Calculated properties

When atomic H adsorbed on Mo(110) precovered with 6.8 N per nm² (1.75 nm² cell) is calculated with RPBE//rev-vdW-DF2 (remark: the same calculation in rev-vdW-DF2 missed its lab check on clean surfaces; the clean surface's cell may differ in width), the change in adsorbate binding energy from the clean surface (positive = weakened, negative = strengthened) is 0.16 eV.
We ran DFT-HSE06 on Re on Ga's site in InGaZnO4 (space group P2/m) (Ga and Zn ordered in rows, charge +3, spin 1/2, about Cs symmetry, nucleus: Zn with 4 O at 1.91 to 2.10 Å, 3.34 Å from the atom with the most spin, mean of 2 alike) and found that its ⁶⁷Zn electric quadrupole coupling e²qQ/h is 19.8 MHz, its nuclear quadrupole coupling asymmetry η is 0.48 and its net unpaired spin inside the atomic Voronoi polyhedron is 0.001 electrons.
When the point defect C_O in α-quartz SiO₂ (+1 charge state, S = 1/2, symmetry close to C1) is calculated with PBEsol on HSE06 geometries (remark: this charge is never the stable one), the summed spin population Σρ(C) is 0.67 electrons, the summed spin population Σρ(O) is 0.26 electrons and the summed spin population Σρ(Si) is 0.07 electrons.
When an O atom (bonded to 4 In; 3.06 Å from the defect) at interstitial H (charge -1; as H on metal; nearest metals In at 1.8 Å, In at 1.8 Å, In at 3.2 Å, In at 3.3 Å and In at 3.5 Å) in a-In–Ga–Zn–O with cation ratio In:Ga:Zn = 10:1:1 is calculated with DFT-r2SCAN (remark: such values missed their lab check; a learned potential made the glass; usually not the lowest form at this charge; includes a lasting rearrangement of the glass), the C_Q (e²qQ/h) of ¹⁷O is -2.84 MHz and the asymmetry parameter of the nuclear quadrupole interaction is 0.52.
We ran RPBE on SiH4 adsorbed on bare Ru(10-10) (coverage 1.09 per nm², reacted: split into SiH (on Ru) and 3 × H (on Ru), 3 Si-H bonds opened) (remark: the same calculation in r2SCAN+rVV10 missed its lab check) and found that its reaction energy for chemisorption from the gas, with reaction at the surface (negative = exothermic) is -3.01 eV.
When gaseous TeOF2 (name: difluorooxotellurium) is calculated with ωB97X-D3(BJ), the harmonic frequency ω_1 (of 6 modes, lowest first) is 215 cm-1, the harmonic frequency ω_2 (of 6 modes, lowest first) is 242 cm-1, the harmonic frequency ω_3 (of 6 modes, lowest first) is 290 cm-1, the harmonic frequency ω_4 (of 6 modes, lowest first) is 639 cm-1, the harmonic frequency ω_5 (of 6 modes, lowest first) is 661 cm-1 and the harmonic frequency ω_6 (of 6 modes, lowest first) is 986 cm-1.
We ran HSE06 on r2SCAN geometries on a Ga atom (bonded to 4 O at 1.83 to 1.90 Å) in a-In–Ga–Zn–O with cation ratio In:Ga:Zn = 5:1:6 (defect-free quenched configuration #3) (remark: such values missed their lab check; a learned potential made the glass) and found that its gallium-71 quadrupolar coupling C_Q is 17.6 MHz.
When V_O defect in the interface region of a-HfO₂ on a-InGaZn₄O₇ (6.6 Å into the amorphous InGaZn4O7 from interface 2, total charge 0, reaction: the O vacancy + H2 → 2 H on its cations) is calculated with HSE06 + transition-state theory with a kT/h prefactor (remark: one path at one site in one model; not checked against measurements), the base-10 logarithm of the zero-point-corrected forward rate in s⁻¹ at 125 °C is 3.8, the base-10 logarithm of the zero-point-corrected forward rate in s⁻¹ at 400 °C is 7.8, the log10 k_−1 (k_−1 in s⁻¹, reverse step, ZPE-corrected) at 125 °C is -3.6 and the log10 k_−1 (k_−1 in s⁻¹, reverse step, ZPE-corrected) at 400 °C is 3.4.
We ran rev-vdW-DF2 on the band of the symmetric Si-H stretch of SiH2 bonded to C and Ge (one mode per cell) at the reacting site after the step SiH3CH3(g) → SiH2CH3* + H* (at neighbouring atoms of two dimers in one row (bare Ge and bare Ge)) on adsorbate-free Si(001)-(2x1) (cell area 2.4 nm²) (remark: the product may have lower forms) and found that its harmonic wavenumber is 2129 cm-1.
We ran ωB97M-V//ωB97X-D3(BJ) on gaseous Rh(C2H4)(CO)⁺ (cation of: carbonyl(ethylene)rhodium) (remark: a ground state's spin is unsure) and found that its spin multiplicity of the lowest electronic state is 1.
We ran HISS on a dangling bond on an N atom bonded to two Si, near Si₃N₄/polar-Al₀.₂₅Ga₀.₇₅N interfaces (3.4 Å into the amorphous Si3N4 from interface 2, the N face, (000-1), of Al0.25Ga0.75N against Si3N4, Fermi level at the VBM of Al0.25Ga0.75N, against H2 molecules) (remark: one site in one model; the defect moves or rebonds away from this site; not checked against measurements) and found that its E^f (q = +1), H-passivated site as reference is 0.40 eV.
We ran B2GP-PLYP-D3(BJ)//ωB97X-D3(BJ) on the gas-phase ion-pair formation e⁻ + Ta(OH) → Ta⁺ + OH⁻ + e⁻ (remark: not checked against measurements; spin-contaminated; an atom's spin-orbit lowering may be too small) and found that its thermodynamic energy threshold E_thr at 0 K is 10.57 eV.
We ran ωB97M-V//ωB97X-D3(BJ) on the gas-phase dissociative ionization e⁻ + MoOCl → MoCl + O⁺ + 2 e⁻ (remark: not checked against measurements) and found that its thermodynamic energy threshold E_thr at 0 K is 19.84 eV.
When the Ge_Al–Hᵢ center in alpha-Al₂O₃ (space group R3̄c, no. 167) (charge -1, spin 1/2, about C3 symmetry, nucleus: Ge with 1 H at 1.48 Å and 3 O at 1.95 Å, part of the defect and with the most spin) is calculated with DFT-HSE06, the ⁷³Ge NQCC (eQV_zz/h) is 122 MHz, the nuclear quadrupole coupling asymmetry η is 0.00, the net unpaired spin inside the atomic Voronoi polyhedron is 0.471 electrons, the s-orbital spin population in the atom's PAW sphere is 0.320 electrons, the integrated p spin density inside the atomic PAW sphere is 0.148 electrons and the integrated d spin density inside the atomic PAW sphere is -0.002 electrons.
When the 180° domain wall on the (112̄0) plane in wurtzite GaP (inversion domain boundary of armchair type, +3% equibiaxial strain ⊥ c) is calculated with r2SCAN+rVV10, the average bond length of Ga in the domain interior is 2.394 Å, the lav(Ga), domain wall is 2.394 Å and the mean bond length about Ga atoms at the energy maximum along the wall-migration path is 2.385 Å.
When WSSe on WSe₂ (bilayer, AbA BcB, Se-W-S bottom to top) (registry given bottom first, anions in caps, strained to a shared lattice constant a) is calculated with HSE06 on r2SCAN+rVV10 geometries (remark: not checked against measurements), the calculated VBM–CBM gap is 1.86 eV.